Computed values

amorphous InGaZnO4, Ga atom (with a share of the trapped electrons; neighbours O at 1.85, 1.86 and 1.93 Å; nearest metal In at 2.73 Å; 1.71 Å from the defect) at an O vacancy (charge 0; the missing O was bonded to 2 In and 1 Ga; nearest metals In at 1.4 Å, Ga at 1.7 Å, In at 2.2 Å, Ga at 3.7 Å and Ga at 3.7 Å) by HSE06 on r2SCAN geometries (remark: such values missed their lab check; a learned potential made the glass; the sign means little, as η is near 1) => ⁷¹Ga quadrupolar coupling constant C_Q 9.4 MHz, asymmetry ηQ of the quadrupole coupling tensor 0.86
amorphous In-Ga-Zn oxide (In:Ga:Zn = 1:4:1), Ga atom (bonded to 5 O; 3.14 Å from the defect) at an O vacancy holding two H (charge 0; as two H on metals; the missing O was bonded to 3 Ga; nearest metals Ga at 1.8 Å, Ga at 2.0 Å, Ga at 2.4 Å, Ga at 2.8 Å and Zn at 3.2 Å) by DFT (r2SCAN) (remark: such values missed their lab check; a learned potential made the glass) => ⁷¹Ga quadrupolar coupling constant C_Q 5.5 MHz, asymmetry ηQ of the quadrupole coupling tensor 0.63
amorphous Ga2O3, Ga atom (bonded to 5 O at 1.90 to 2.11 Å), defect-free, quenched sample 4 by LAK on r2SCAN geometries (remark: such values missed their lab check; a learned potential made the glass; the sign means little, as η is near 1) => ⁷¹Ga quadrupolar coupling constant C_Q -19.5 MHz
amorphous phase of In-Ga-Zn-O with 1:3:6 cation stoichiometry, Ga atom (bonded to 4 O; 3.63 Å from the defect) at an O vacancy holding two H (charge +2; as one H on metal and a hydroxyl; the missing O was bonded to 1 Ga and 3 Zn; nearest metals Ga at 1.8 Å, Zn at 2.1 Å, Zn at 2.3 Å, Zn at 2.8 Å and Zn at 3.3 Å) by DFT (r2SCAN) (remark: such values missed their lab check; a learned potential made the glass; the structure isn't a minimum in HSE06) => ⁷¹Ga quadrupolar coupling constant C_Q 16.9 MHz, asymmetry ηQ of the quadrupole coupling tensor 0.20
amorphous phase of In-Ga-Zn-O with 1:3:2 cation stoichiometry, Ga atom (bonded to 4 O; 2.39 Å from the defect) at interstitial H (charge +1; as a hydroxyl; nearest metals Ga at 2.4 Å, Zn at 2.5 Å, Zn at 2.8 Å, Zn at 2.9 Å and Zn at 2.9 Å) by HSE06 on r2SCAN geometries (remark: such values missed their lab check; a learned potential made the glass) => ⁷¹Ga quadrupolar coupling constant C_Q 9.3 MHz
amorphous phase of In-Ga-Zn-O with 1:2:1 cation stoichiometry, Ga atom (bonded to 4 O; 3.46 Å from the defect) at an O vacancy holding one H (charge -1; as H on metal; the missing O was bonded to 1 In, 1 Ga and 1 Zn; nearest metals In at 2.0 Å, Zn at 2.1 Å, Ga at 2.6 Å, Ga at 3.2 Å and Zn at 3.5 Å) by DFT (r2SCAN) (remark: such values missed their lab check; a learned potential made the glass; metals trap two of the electrons, and in HSE06 such forms are almost never as stable as charge +1; includes a lasting rearrangement of the glass) => ⁷¹Ga quadrupolar coupling constant C_Q 18.8 MHz, asymmetry ηQ of the quadrupole coupling tensor 0.62
a-In-Ga-O (cation ratio In:Ga = 3:1), Ga atom (bonded to 4 O; 3.21 Å from the defect) at interstitial H (charge -1; as H on metal; nearest metals Ga at 1.5 Å, Ga at 3.0 Å, In at 3.0 Å, Ga at 3.1 Å and Ga at 3.2 Å) by LAK on r2SCAN geometries (remark: such values missed their lab check; a learned potential made the glass; usually not the lowest form at this charge) => ⁷¹Ga quadrupolar coupling constant C_Q 19.0 MHz